monoclinic SiGe₂N₄(0 1 0) surface (space group P2₁/m), slab thickness = 6.0 Å | WC | EA 4.68 eV
LuLa, film, in (11-20) orientation,, thickness t ≈ 11 Å | LDA | density of states within about 0.2 eV of the Fermi energy 1.716 states/eV per atom
trigonal InGaAsSb(11-20) surface (space group P3m1), slab thickness = 6.4 Å | r2SCAN | EA 4.54 eV
rhombohedral Al₃InAsSb₃ (space group R3m) | PBEsol | ρ_calc 4.596 g/cm^3 | mean nearest-neighbour distance 2.587 Å | a-axis length 8.655 Å | unit cell dimension c 10.63 Å | mean interatomic distance between indium and its 4 nearest neighbouring atoms 2.746 Å | mean interatomic distance between aluminum and its 4 nearest neighbouring atoms 2.624 Å